First-principles data

Mg₄Se₃S in Pm3̄m was studied in r2SCAN, where its wavenumber of the most intense infrared band equals 197 cm^-1, its absolute infrared intensity of the most intense band equals 1564 km/mol, its sum of IR intensities equals 3942 km/mol and its highest polar LO phonon frequency equals 338 cm^-1.
Within r2SCAN, PbPdSi(P₂O₇)₂ in P2₁/m is found to have a wavenumber of the most intense infrared band of 979 cm^-1, an absolute infrared intensity of the most intense band of 2212 km/mol, a sum of IR intensities of 18581 km/mol and a highest polar LO phonon frequency of 1269 cm^-1.
Within r2SCAN, HfSnF₆ in Fm3̄m is found to have a wavenumber of the most intense infrared band of 382 cm^-1, an absolute infrared intensity of the most intense band of 3206 km/mol, a sum of IR intensities of 4074 km/mol and a highest polar LO phonon frequency of 553 cm^-1.
Ba₂Mn₂OSe₂F₂ in I4/mmm was studied in r2SCAN and HSE06, where its wavenumber of the most intense infrared band equals 358 cm^-1, its absolute infrared intensity of the most intense band equals 1467 km/mol, its sum of IR intensities equals 3882 km/mol and its highest polar LO phonon frequency equals 431 cm^-1.
K₂Ag₂GeS₄ in Fddd was studied in r2SCAN, where its wavenumber of the most intense infrared band equals 348 cm^-1, its absolute infrared intensity of the most intense band equals 469 km/mol, its sum of IR intensities equals 1825 km/mol and its highest polar LO phonon frequency equals 386 cm^-1.
BaCdAs₂O₇ in P1̄ was studied in r2SCAN, where its wavenumber of the most intense infrared band equals 777 cm^-1, its absolute infrared intensity of the most intense band equals 764 km/mol, its sum of IR intensities equals 5516 km/mol and its highest polar LO phonon frequency equals 929 cm^-1.
C₆H₄Cu₂N₄S₂ in P2₁/c was studied in r2SCAN+rVV10 and r2SCAN, where its wavenumber of the most intense infrared band equals 2139 cm^-1, its absolute infrared intensity of the most intense band equals 878 km/mol, its sum of IR intensities equals 1670 km/mol and its highest polar LO phonon frequency equals 3180 cm^-1.
LaAgO₂ in R3̄m was studied in r2SCAN, where its wavenumber of the most intense infrared band equals 268 cm^-1, its absolute infrared intensity of the most intense band equals 1539 km/mol, its sum of IR intensities equals 2442 km/mol and its highest polar LO phonon frequency equals 614 cm^-1.
Within r2SCAN, BiZn₂O₂(PO₄) in Pnma is found to have a wavenumber of the most intense infrared band of 936 cm^-1, an absolute infrared intensity of the most intense band of 1182 km/mol, a sum of IR intensities of 6894 km/mol and a highest polar LO phonon frequency of 1128 cm^-1.
Within r2SCAN+rVV10 and r2SCAN, Zn₄(P₂S₆)₃ in C2/m is found to have a wavenumber of the most intense infrared band of 599 cm^-1, an absolute infrared intensity of the most intense band of 2434 km/mol, a sum of IR intensities of 8220 km/mol and a highest polar LO phonon frequency of 640 cm^-1.
Within r2SCAN and HSE06, BaIrSbO₆ in P312 is found to have a wavenumber of the most intense infrared band of 435 cm^-1, an absolute infrared intensity of the most intense band of 2401 km/mol, a sum of IR intensities of 5929 km/mol and a highest polar LO phonon frequency of 686 cm^-1.
BaIn(BF4)F2 in P1 was studied in r2SCAN, where its wavenumber of the most intense infrared band equals 1109 cm^-1, its absolute infrared intensity of the most intense band equals 772 km/mol, its sum of IR intensities equals 3305 km/mol and its highest polar LO phonon frequency equals 1158 cm^-1.
Within r2SCAN, Sr₆(BP₄O₁₆)(PO₄) in I4̄c2 is found to have a wavenumber of the most intense infrared band of 1150 cm^-1, an absolute infrared intensity of the most intense band of 3516 km/mol, a sum of IR intensities of 20142 km/mol and a highest polar LO phonon frequency of 1219 cm^-1.
Cs₂SiAs₂ in Ibam was studied in r2SCAN+rVV10 and r2SCAN, where its wavenumber of the most intense infrared band equals 344 cm^-1, its absolute infrared intensity of the most intense band equals 794 km/mol, its sum of IR intensities equals 1070 km/mol and its highest polar LO phonon frequency equals 395 cm^-1.
Within r2SCAN+U and HSE06, MgFeCr₄O₈ in Cm is found to have a wavenumber of the most intense infrared band of 463 cm^-1, an absolute infrared intensity of the most intense band of 1903 km/mol, a sum of IR intensities of 10181 km/mol and a highest polar LO phonon frequency of 726 cm^-1.
C₁₀H₁₂Nd₂O₁₄ in P1̄ was studied in r2SCAN+rVV10 and r2SCAN, where its wavenumber of the most intense infrared band equals 3387 cm^-1, its absolute infrared intensity of the most intense band equals 3594 km/mol, its sum of IR intensities equals 21332 km/mol and its highest polar LO phonon frequency equals 3485 cm^-1.
Ba₂MoO₅ in I4mm was studied in r2SCAN, where its wavenumber of the most intense infrared band equals 630 cm^-1, its absolute infrared intensity of the most intense band equals 2002 km/mol, its sum of IR intensities equals 5023 km/mol and its highest polar LO phonon frequency equals 914 cm^-1.
Sr₅Nb₄O₁₅ in P3̄c1 was studied in r2SCAN, where its wavenumber of the most intense infrared band equals 219 cm^-1, its absolute infrared intensity of the most intense band equals 5214 km/mol, its sum of IR intensities equals 31679 km/mol and its highest polar LO phonon frequency equals 851 cm^-1.
Within r2SCAN+rVV10 and r2SCAN, zirconium molybdate (ZrMo₂O₈) in C2/m is found to have a wavenumber of the most intense infrared band of 725 cm^-1, an absolute infrared intensity of the most intense band of 5349 km/mol, a sum of IR intensities of 16117 km/mol and a highest polar LO phonon frequency of 991 cm^-1.
Within r2SCAN+rVV10 and r2SCAN, lead cyanamide (PbCN₂) in Pnma is found to have a wavenumber of the most intense infrared band of 2012 cm^-1, an absolute infrared intensity of the most intense band of 5986 km/mol, a sum of IR intensities of 8513 km/mol and a highest polar LO phonon frequency of 2164 cm^-1.
SrAuO2 in C2/m was studied in r2SCAN, where its wavenumber of the most intense infrared band equals 502 cm^-1, its absolute infrared intensity of the most intense band equals 639 km/mol, its sum of IR intensities equals 2047 km/mol and its highest polar LO phonon frequency equals 643 cm^-1.
copper metasilicate (CuSiO₃) in Pmma was studied in PBEsol+U, where its wavenumber of the most intense infrared band equals 915 cm^-1, its absolute infrared intensity of the most intense band equals 980 km/mol, its sum of IR intensities equals 3115 km/mol and its highest polar LO phonon frequency equals 1055 cm^-1.
Cs2LiVS4 in Fddd was studied in r2SCAN+rVV10 and r2SCAN, where its wavenumber of the most intense infrared band equals 434 cm^-1, its absolute infrared intensity of the most intense band equals 921 km/mol, its sum of IR intensities equals 1729 km/mol and its highest polar LO phonon frequency equals 519 cm^-1.
Within r2SCAN, Ti₂Ni₂GaSb in I4̄2d is found to have a wavenumber of the most intense infrared band of 260 cm^-1, an absolute infrared intensity of the most intense band of 1067 km/mol, a sum of IR intensities of 2726 km/mol and a highest polar LO phonon frequency of 314 cm^-1.
La₄Zr₃O₁₂ in P1̄ was studied in r2SCAN, where its wavenumber of the most intense infrared band equals 284 cm^-1, its absolute infrared intensity of the most intense band equals 2981 km/mol, its sum of IR intensities equals 21353 km/mol and its highest polar LO phonon frequency equals 678 cm^-1.
Within r2SCAN+U and HSE06, Mn₄B₂S₆O₂₅ in P3̄ is found to have a wavenumber of the most intense infrared band of 1151 cm^-1, an absolute infrared intensity of the most intense band of 5108 km/mol, a sum of IR intensities of 28761 km/mol and a highest polar LO phonon frequency of 1455 cm^-1.
Within r2SCAN, LiNdGeO4 in Pbcn is found to have a wavenumber of the most intense infrared band of 733 cm^-1, an absolute infrared intensity of the most intense band of 664 km/mol, a sum of IR intensities of 4731 km/mol and a highest polar LO phonon frequency of 836 cm^-1.
BaTi2F10 in C2/c was studied in r2SCAN, where its wavenumber of the most intense infrared band equals 610 cm^-1, its absolute infrared intensity of the most intense band equals 1124 km/mol, its sum of IR intensities equals 5705 km/mol and its highest polar LO phonon frequency equals 740 cm^-1.
In₂HfF₆ in P3̄m1 was studied in r2SCAN+rVV10 and r2SCAN, where its wavenumber of the most intense infrared band equals 435 cm^-1, its absolute infrared intensity of the most intense band equals 1647 km/mol, its sum of IR intensities equals 3664 km/mol and its highest polar LO phonon frequency equals 546 cm^-1.
Within r2SCAN, MgAgAs-type ErPtSb is found to have a wavenumber of the most intense infrared band of 130 cm^-1, an absolute infrared intensity of the most intense band of 78.1 km/mol, a sum of IR intensities of 112 km/mol and a highest polar LO phonon frequency of 152 cm^-1.
Ag₂HgSI₂ in Cmc2₁ was studied in r2SCAN+rVV10 and r2SCAN, where its wavenumber of the most intense infrared band equals 345 cm^-1, its absolute infrared intensity of the most intense band equals 137 km/mol, its sum of IR intensities equals 423 km/mol and its highest polar LO phonon frequency equals 355 cm^-1.
Within r2SCAN, Fe2TiSi in Fm-3m is found to have a wavenumber of the most intense infrared band of 314 cm^-1, an absolute infrared intensity of the most intense band of 5565 km/mol, a sum of IR intensities of 6392 km/mol and a highest polar LO phonon frequency of 443 cm^-1.